Task: estimate the revPBE result for a slab model of the (001) surface of manganese monoboride (MnB) (≈8 Å thick, Mn → Co substitution at the outermost Mn sites).
Answer: WF 4.64 eV

Task: estimate the DFT (LDA) result for hexagonal-diamond germanium(10-11) (14.0-Å-thick slab passivated with hydrogen).
Answer: electron affinity 3.49 eV